DFT results

α-Al2O3 [R-3c], N on O's site next to interstitial H, charge -1, spin 1/2, about C1 symmetry, nucleus: Al with 6 O at 1.88 to 1.97 Å and 1 H at 1.93 Å, 1.93 Å from the atom with the most spin by HSE06 (remark: this charge is never the stable one) => quadrupole coupling constant C_Q(²⁷Al) 0.83 MHz, quadrupolar asymmetry parameter η_Q 0.41, net spin within the atom's Voronoi cell 0.005 electrons, spin-up minus spin-down s occupation in the atom's PAW sphere -0.003 electrons, local p-channel spin population (PAW-sphere projection) 0.001 electrons, N_d↑ − N_d↓ in the atom's PAW sphere 0.006 electrons